Calculated properties

Crystal  Space group  Case  Theory  Remark  Result
aqueous [AsO2(H3SiO4)(OH)]⁻  -  tetrahedral, singlet, ligand bound by 1 O, protonated at O ×3; ligand, in any protonation state: silicate  B3LYP-D4/C-PCM with 12 explicit outer waters  -  average As–O(ligand) bond length 1.758 Å; average As=O bond length 1.664 Å; mean bond length ⟨As–OH⟩ 1.753 Å; hydrogen-bond number NHB (donor: solute, acceptor: outer waters) 4; number of hydrogen bonds donated to the solute by outer-shell water molecules 8
CCCC(ads) → 2 C2(ads) on CoSi(100) with Co/Si termination  -  -  RPBE//rev-vdW-DF2  not checked against measurements  reaction energy for separately adsorbed reactants and products -0.04 eV
4H-SiC  P63mc  Rh on C's site, on the 2a site with 4 Si neighbours at a mean 1.89 Å, with the pure elements as reservoirs  HSE06  a hybrid suits this metal reservoir poorly; not checked against measurements  energy of defect formation with the Fermi level at the gap centre 3.23 eV; equilibrium charge state for a mid-gap Fermi level 1 e; defect formation energy at the valence band maximum (q = +1) 1.66 eV; defect formation energy at the valence band maximum (q = 0) 4.12 eV; defect formation energy at the valence band maximum (q = -1) 6.71 eV
reaction Ru(EtCp)* + H* → Ru* + EtCpH* on Ru(0001)  -  EtCpH: 1-ethylcyclopentadiene  harmonic transition-state theory on optB88-vdW//rev-vdW-DF2  the same calculation in rev-vdW-DF2 missed its lab check on barriers; the saddle has no imaginary mode on a rigid slab; the saddle is only one stage's, and another may be higher; DFT didn't follow the whole path  log10 of the forward rate constant in site⁻¹ s⁻¹ at 200 °C and unit coverages -6.4; log10 of the forward rate constant in site⁻¹ s⁻¹ at 300 °C and unit coverages -3.3; log10 of the forward rate constant in site⁻¹ s⁻¹ at 400 °C and unit coverages -1.2; log10 of the backward rate constant in site⁻¹ s⁻¹ at 300 °C and unit coverages 5.3
lithium- and hafnium-codoped wurtzite AlN, with 4.17% and 8.33% of cation sites occupied, respectively  -  fully relaxed Al42Hf4Li2N48 supercell, one special quasi-random structure  LDA  -  low-frequency dielectric constant for E ⊥ c, clamped cell 8.67; low-frequency dielectric constant for E ∥ c, clamped cell 10.93
bare Si(100)-p(2×2) buckled-dimer surface  -  etch step COF2(g) → COF (on 2 Si) + F (on 1 Si) (COF2 breaking its C-F bond), 1.18 nm^2 surface supercell  r2SCAN+rVV10  not checked against measurements  E(TS) − E(adsorbed state) 0.43 eV; ΔETS (relative to the separated reactants) -1.18 eV; reverse activation barrier, Ea,rev 1.94 eV
C at the Σ7 (321)[-111] symmetric tilt grain boundary in bcc W  -  interstitial, 1.06 solute atoms per nm²  PBEsol + SOC + Landauer transport  the same calculation in r2SCAN missed its lab check on pure metals' clean boundaries; may not be converged  ΔRA relative to the clean boundary 0.020 fΩ m²; ASR (area-specific resistance) 1.30 fΩ m²; ⟨R⟩, average electron reflection probability 50.3 %; Landauer–Büttiker conductance per unit area 0.3860 ×10¹⁵ S/m²
Zr(NMe2)4 adsorbed on bare amorphous InGaZnO4  -  molecularly adsorbed at 0.86 per nm²  rev-vdW-DF2//r2SCAN+rVV10  not checked against measurements; partly dissociated, with a bond stretched by over 18%; one small patch, and a learned potential made the glass  ΔE_ads (negative means binding) -3.59 eV